Computed values

compound; space group; functional; size of the longitudinal piezoelectric coefficient d along c [pC/N]
KNbWO6; P3; r2SCAN, for one domain at 0 K; 0.3